Computed values

When InAlO3 in R32 (-2% biaxial strain in the (10-10) plane) is calculated with PBEsol, the total energy per atom referenced to zero strain is 9.403 meV/atom and the half-trace of the in-plane stress tensor (compression negative) is -6.843 GPa.
When trigonal S1 Se1 W1 in P-3m1, no. 164 ([1-100]–[11-20] shear strain: +1.5%) is calculated with PBE+D3(BJ), the total energy per atom referenced to zero strain is 1.188 meV/atom and the shear stress component is 1.366 GPa.
We ran PET-MAD-S 1.6 (machine-learned potential) on rhombohedral Na2 Nb1 O6 Ta1 in R-3, no. 148 (-1% strain applied along the [0001] axis) and found that its total energy per atom referenced to zero strain is 0.763 meV/atom and its uniaxial stress (tension positive) is -2.038 GPa.
We ran PET-OMat-S (machine-learned potential) on rhombohedral Co3 In1 S2 Sn1 in R-3m, no. 166 (biaxially strained by -1.5% in the (11-20) plane) and found that its total energy per atom referenced to zero strain is 4.650 meV/atom and its half-trace of the in-plane stress tensor (compression negative) is -3.204 GPa.
We ran LDA on orthorhombic elemental sulfur in Pbam, no. 55 (+2% strain applied along the [001] axis) (remark: doubtful) and found that its total energy per atom referenced to zero strain is 5.760 meV/atom.
When tetragonal lanthanum oxide chloride in P4/nmm, no. 129 (biaxially strained by +3% in the (001) plane) is calculated with PBE, the total energy per atom referenced to zero strain is 11.31 meV/atom and the half-trace of the in-plane stress tensor (compression negative) is 3.006 GPa.
When rhombohedral elemental antimony in R-3m, no. 166 (-1% strain applied along the [11-20] axis) is calculated with PBEsol, the total energy per atom referenced to zero strain is 0.462 meV/atom and the uniaxial stress (tension positive) is -0.538 GPa.
We ran PBE on GeSi3 in R3m (+1% biaxial strain in the (0001) plane) and found that its total energy per atom referenced to zero strain is 2.558 meV/atom and its half-trace of the in-plane stress tensor (compression negative) is 1.904 GPa.
When Tl2SrPbI6 in C2/m (-3% biaxial strain in the (001) plane) is calculated with r2SCAN, the total energy per atom referenced to zero strain is 7.605 meV/atom and the half-trace of the in-plane stress tensor (compression negative) is -0.988 GPa.
When trigonal Br1 Cr1 Li1 P1 in P3m1, no. 156 (biaxially strained by +4.5% in the (0001) plane) is calculated with SevenNet-l3i5 (machine-learned potential), the total energy per atom referenced to zero strain is 23.67 meV/atom and the half-trace of the in-plane stress tensor (compression negative) is 4.278 GPa.
We ran PBE on a 2D sheet of germanium(II) sulfide (+2% in-plane biaxial strain) and found that its total energy per atom referenced to zero strain is 3.653 meV/atom and its avg. in-plane σ2D (tension > 0) is 0.846 N/m.
We ran GFN1-xTB (tight binding) on monoclinic Al1 Ga3 In4 N7 P1 in Pm, no. 6 (+4.5% biaxial strain in (001), no Poisson relaxation) and found that its total energy per atom referenced to zero strain is 33.28 meV/atom and its half-trace of the in-plane stress tensor (compression negative) is 6.785 GPa.
When tetragonal Au6 Pd1 Pt1 in P4/mmm, no. 123 (biaxially strained by +1.2% in the (001) plane) is calculated with EAM (force field), the total energy per atom referenced to zero strain is 1.295 meV/atom and the half-trace of the in-plane stress tensor (compression negative) is 1.015 GPa.
We ran rev-vdW-DF2 on rhombohedral carbon in R-3m, no. 166 (biaxially strained by +1% in the (0001) plane) and found that its total energy per atom referenced to zero strain is 6.288 meV/atom and its half-trace of the in-plane stress tensor (compression negative) is 11.58 GPa.
When monoclinic Hf1 Pt1 Se4 in P2/m, no. 10 (biaxially strained by -0.8% in the (100) plane) is calculated with MACE-MPA-0+D3(BJ) (machine-learned potential), the total energy per atom referenced to zero strain is 0.812 meV/atom and the half-trace of the in-plane stress tensor (compression negative) is -0.713 GPa.
We ran PBE on tetragonal Si3 Ti1 V4 in I4/mcm, no. 140 (biaxially strained by +1.2% in the (001) plane) and found that its total energy per atom referenced to zero strain is 4.393 meV/atom and its half-trace of the in-plane stress tensor (compression negative) is 4.666 GPa.